DFT results

β-Si$_{3}$N$_{4}$(0001) terminated with 6.0 NH$_{2}$ and 6.0 NH groups per nm², reaction N-H* + SiH2Cl2 → N-SiHCl2* + H2 (first ligand exchange), 1.50 nm² cell / r2SCAN+rVV10 (remark: this method missed its lab check on barriers; other bonds change too) / activation barrier (from the adsorbed state) 1.17 eV / transition-state energy (relative to the separated reactants) 0.59 eV / reverse barrier (from the adsorbed products) 1.69 eV / overall barrier (largest rise from any state to a later one, desorption included) 1.17 eV